DFT results

Crystal	Space group	System	Method	Result
WC-type molybdenum monophosphide	-	+1.6% strain along the [0001] axis, no transverse cell relaxation	DFT-PBEsol	resistivity ρ at 300 K 10.9 uOhm cm
Al1 As2 B1	R3m, rhombohedral	-	GW (G0W0@PBE)	calculated minimum direct energy gap 1.312 eV